Calculated properties

When Mn on the Ti site (Mn_Ti) in tetragonal Zn2TiO4 (zinc orthotitanate) (space group P4122) is calculated with r²SCAN, against HSE06's band edges, the defect's acceptor level, above the valence-band top is 3.13 eV and the depth of Mn's deepest level is 1.03 eV. When cubic MoO3 (molybdenum(VI) oxide) (space group I23) is calculated with r2SCAN, the density is 4.47 g/cm³, the energy above competing phases is -31 meV/atom and the cohesive energy is 5.61 eV/atom. In the lab, MoO3 (Pnma) shows a density of 4.7 g/cm³ (given as relative density). In the lab, MoO3 (rhombic, Pnma) shows a cohesive energy of 5.5367 eV per atom (0 K).